Calculated properties

alpha-quartz SiO2 (P3221), As on Si's site next to S on O's site, charge 0, spin 1/2, about C1 symmetry, nucleus: As with 3 O at 1.75 to 1.79 Å and 1 S at 2.34 Å, part of the defect, 2.34 Å from the atom with the most spin by HSE => eQV_zz/h at the ⁷⁵As nucleus -111 MHz, nuclear quadrupole coupling asymmetry η 0.75, net unpaired spin inside the atomic Voronoi polyhedron 0.275 electrons, site-projected net spin of s character (PAW sphere) 0.134 electrons, l = 1 component of the spin population in the atom's PAW sphere 0.052 electrons, integrated d spin density inside the atomic PAW sphere 0.013 electrons
the reaction IrCp(CO)2* + O* → Ir(cyclo[CCHCHCHCH])(CO)2* + OH* on Ir(111) precovered with 7.4 O per nm², 1.61 nm² cell by r²SCAN+rVV10//rev-vdW-DF2 (remark: the same calculation in rev-vdW-DF2 missed its lab check on clean surfaces' barriers) => activation barrier from reactants adsorbed at infinite separation 1.79 eV
GaSb (gallium antimonide) (F4̄3m), B_Ga substitutional defect at a 90° Shockley partial with Sb core, Burgers vector 1/6⟨112⟩, line along ⟨110⟩, glide plane (111), core structure: glide set, with the double-period reconstruction, one defect per 17.3 Å of line by HSE06 on r²SCAN geometries (remark: not checked against measurements; an electronic state is unsure) => most stable charge state at the dislocation core with the Fermi level at mid-gap 0.00 e, ground-state charge of the defect in bulk material away from the dislocation, E_F at the middle of the band gap 0.00 e, (0/-2) transition level above the bulk valence band maximum for the defect at the dislocation core 0.45 eV
diamond(100)-(2×1), with one H on each dimer atom, after replacing 4.0 H per nm² by Cl, reaction H(surface) + 1/2 Cl2(g) → Cl(surface) + 1/2 H2(g), 1.01 nm² cell by RPBE//r²SCAN+rVV10 (remark: r2SCAN+rVV10 missed its lab check on metals) => avg. reaction energy, zero to current coverage 0.07 eV